| crystal | case | functional | remark | relative enthalpy at 298 K (vs. separated reactants) [kJ mol⁻¹] |
|---|---|---|---|---|
| product complex for the gas-phase ligand-exchange reaction ReCl₅ + Al(CH₃)₃ → Re(CH₃)Cl₄ + Al(CH₃)₂Cl | triplet | ωB97M-V//ωB97X-D3(BJ) | not checked against measurements; strong spin-orbit coupling is left out | -197.9 |
| pre-reactive complex for the protonolysis reaction Ti(CH₃)Cl₃ + HCOOH → Ti(HCOO)Cl₃ + CH₄ in the gas phase | singlet | PBE0-D3(BJ)//ωB97X-D3(BJ) | not checked against measurements | -40.7 |
| the reactant complex of the gas-phase protolysis MoOCl3 + HN(CH3)2 → MoO(N(CH3)2)Cl2 + HCl | doublet | PBE0-D3(BJ)//ωB97X-D3(BJ) | not checked against measurements | -148.1 |
| product complex of the gas-phase ligand exchange WH2Cp2 + TiCl4 → WHCp2Cl + TiHCl3 | singlet | PBE0-D3(BJ)//ωB97X-D3(BJ) | not checked against measurements | 28.6 |